First-principles data

Crystal  System  Theory  Remark  Quadrupole coupling C_Q of ¹⁷O [MHz]
amorphous InGaZnO<sub>4</sub> quenched at 3 K/ps  O atom (bonded to 2 In, 1 Ga and 1 Zn; 3.20 Å from the defect) at an O vacancy holding one H (charge +1; as H on metal; the missing O was bonded to 1 Ga and 2 Zn; nearest metals Ga at 1.5 Å, Zn at 2.0 Å, Zn at 2.6 Å, Ga at 2.9 Å and Ga at 2.9 Å)  LAK on r²SCAN geometries  such values missed their lab check; a learned potential made the glass; includes a lasting rearrangement of the glass  2.05